Au (111) coating on corundum-type Ga₂O₃ (011̄2)
functional: r²SCAN+rVV10
remark: this method failed a lab check: a work of adhesion's change between two substrates
equilibrium wetting angle θeq: 95.3 deg

TiN(001) on HfO2(111) (baddeleyite structure)
functional: r²SCAN+rVV10
remark: this method failed a lab check: a work of adhesion's change between two substrates
equilibrium wetting angle θeq: 123 deg

In (101) coating on rock salt-type TaN (001)
functional: r²SCAN+rVV10
equilibrium wetting angle θeq: 0 deg
interlayer distance at the interface: 2.72 angstrom

V(110) on LaScO3(010) (orthorhombic perovskite structure)
functional: r²SCAN+rVV10
remark: this method failed a lab check: a work of adhesion's change between two substrates
equilibrium wetting angle θeq: 102 deg